Computed values

- amorphous HfO2 with 6.7 F per nm², surface F atom (bonded to 2 Hf, and to Hf of the adsorbate; 2.0 Å below the adsorbate-free surface's top heavy atom) beside intact adsorbed Hf(NMe2)4, coverage 0.84 per nm²: r2SCAN ΔSCF on r2SCAN+rVV10 geometries (remark: its lab check passed, but had no case like this; one small patch, and a learned potential made the glass; the surface is metastable, as it has a lower form) core-level F 1s binding energy (from the vacuum level of the adsorbate-free surface, calibrated to one measured line) 691.22 eV